{"compound": "cubic Ba2InTaO6", "space_group": "Fm-3m", "method": "r2SCAN with the gap of HSE06, with independent particles", "k_film(633 nm)": 0.00, "film n at 633 nm": 2.05}